{"compound": "monoclinic Ag1 Al3(010) surface", "space_group": "C2/m, monoclinic", "system": "slab thickness = 7.4 Å", "method": "PW91", "density of states within about 0.2 eV of the Fermi energy [states/eV per atom]": 0.420}
{"compound": "Au1 Li1 Sn1", "system": "slab cut parallel to the (10-10) plane, film thickness ~8 Å", "method": "GGA-PBE", "density of states within about 0.2 eV of the Fermi energy [states/eV per atom]": 0.311}
{"compound": "Ta2Si", "space_group": "I4/mcm", "system": "(101) surface, 7.9 Å film", "method": "GGA-PBEsol", "density of states within about 0.2 eV of the Fermi energy [states/eV per atom]": 0.804}
{"compound": "CdI2-type ferrous bromide", "system": "nanosheet, 5-layer-thick film", "method": "rev-vdW-DF2", "density of states within about 0.2 eV of the Fermi energy [states/eV per atom]": 0.939, "spin polarisation near the Fermi level [%]": -100, "maximum spin magnetic moment on a single atom [Bohr magnetons]": 3.452}